| Compound | Space group | Functional | Remark | Mixing energy relative to TiO₂ and SnO₂ in the P63/mmc structure [meV per atom] |
|---|---|---|---|---|
| trigonal TiSn₃O₈ | P3m1 | MACE-MPA-0 (machine-learned potential) | doubtful: the cell and its end members may not have kept one structure | -23.70 |
| TiSnO4 | P63mc | GGA-PBEsol | doubtful: the cell and its end members may not have kept one structure | -37.56 |
| trigonal Ti₃SnO₈ | P3m1 | rigid-ion Morse (force field) | doubtful: the cell and its end members may not have kept one structure | 6.523 |